Calculated properties

r2SCAN+U predicts that Co2Ni2SrO8 (P-1, triclinic) (spin-unpolarized) has a density of 4.75 g/cm^3.
QSGW with the vertex predicts that PbZr2GeO8 (I-42m) has a QP energy gap at the vertex-corrected QSGW level of 3.79 eV and a minimum direct band gap from QSGW with vertex corrections of 3.93 eV.